Calculated properties

r2SCAN+rVV10 predicts that the ligand transfer F* + Al(CH3)2(OCH3) → OCH3* + AlF(CH3)2, which hands OCH3 to a top Li atom (originally bonded to 5 F) on LiF (100) (1.18 nm² supercell) has an O-Li distance of the newly formed bond in the product of 2.02 Å.